First-principles data

Formula, Space group, Case, Method, Work function [eV]
NbVMo3, Cmcm, "(001)-oriented surface, 8.8 Å film", HSE06, 4.5
TaS2, -, sheet, optPBE-vdW, 5.3